Calculated properties

According to r2SCAN+rVV10, molybdenum in an interstitial position (Mo_i) in cristobalite-like GeSe2 in I-42d (remark: the spin is unsure; a lower state may be missing) has a Mo site-projected magnetic moment inside the PAW augmentation sphere, defect charge +1 of 1.05 μ_B.

At the r2SCAN meta-GGA level, interstitial Mo in Si2CN4 in Aea2 (remark: the spin is unsure; a lower state may be missing) shows a Mo site-projected magnetic moment inside the PAW augmentation sphere, defect charge -3 of 0.82 μ_B and a Mo site-projected magnetic moment inside the PAW augmentation sphere, defect charge -4 of 1.55 μ_B.